B-Ta₂O₅ (space group C2/c), Fe interstitial (Feᵢ) by r²SCAN with HSE06 band edges (remark: further charges may be stable) → E(+4/+3) - E_VBM 1.14 eV, E_CBM - E(+4/+3) 3.55 eV, E(+3/+2) - E_VBM 2.85 eV, E_CBM - E(+3/+2) 1.85 eV, E(+2/+1) - E_VBM 3.66 eV, E_CBM - E(+2/+1) 1.03 eV